Computed values

1. BaCaScNbO$_6$ [F$\bar{4}$3m]: HSE06 hybrid DFT (remark: doubtful: it includes the strain energy of another functional's geometry) mixing energy relative to Ba$_2$ScNbO$_6$ and Ca$_2$ScNbO$_6$ in the Fm$\bar{3}$m structure 10.97 meV per atom